Computed values

compound & space group & case & method & result \\
\hline
rhombohedral TiNbN2 & R3m, #160 & - & r2SCAN meta-GGA & density 6.87 g/cm³; energy above competing phases 80 meV/atom; cohesive energy 6.73 eV/atom; states at Fermi level 0.44 per eV per atom \\
orthorhombic PCl3 & Pnma, #62 & scheme: MBD, parts: molecules & PBE+MBD & volume in PBE+MBD 31.38 Å³ per atom; lattice energy in PBE+MBD 31.8 kJ/mol \\
Cs2NaInBr6 & Fm-3m & - & HSE06 hybrid DFT & theoretical least direct gap 3.06 eV \\
Ta3BO9 & P3 & - & a learned potential, which relaxed it where DFT didn't & volume, as a learned potential alone relaxes it 16.09 Å³ per atom; formation energy, as a learned potential alone relaxes it -2.852 eV per atom; energy above rivals, as a learned potential alone relaxes it 193 meV per atom \\
cubic NpB6 & Pm-3m, #221 & - & r2SCAN meta-GGA & net magnetic moment 0.00 μB/atom \\
monoclinic NiHg7OF & C2/m, #12 & - & r2SCAN meta-GGA & volume 20.7 Å³/atom \\
LiMnPtGe & F-43m & - & r2SCAN meta-GGA & formation energy -0.58 eV/atom \\
hexagonal ScF3 & P6_3/mmc, #194 & - & r2SCAN+rVV10 & binding energy of chains 53 meV/Å \\
trigonal Ta3SI7 & P3m1, #156 & gap: HSE06, wavelength: 808, thickness: 500 & r2SCAN+rVV10 & theoretical Kane energy of the transition across the least direct gap 0.05 eV \\
orthorhombic K2HfS3 & Cmc2_1, #36 & - & DFT (PBE) & formation energy -1.51 eV/atom \\
orthorhombic ScPtGa & Pnma, #62 & - & r2SCAN meta-GGA & net magnetic moment 0.00 μB/atom \\
rhombohedral Sc2FeCo3 & R-3m, #166 & - & r2SCAN meta-GGA & theoretical band gap 0.00 eV \\